Crystal  Functional  Remark  Energy of substitutional Co relative to the lowest-energy Co configuration there [eV]  Relative stability of the Co_Cu–V_Cu pair (energy above the most stable Co state there) [eV]  Energy penalty for Co as an interstitial or interstitialcy relative to its most stable state there [eV]
Co diffusion along the Σ27 (115)[1-10] symmetric tilt grain boundary in fcc Cu  RPBE  the same calculation in r2SCAN missed its lab check  0.00  0.73  1.27